1. Ta2O5 (space group Pnma): r²SCAN (remark: doubtful: the result may have an error that comes from the set-up or the analysis) mean radius of the first coordination shell around the tantalum site 1.953 Å
2. Y2TaMoCSi2 (space group Cm): r²SCAN mean radius of the first coordination shell around the tantalum site 2.062 Å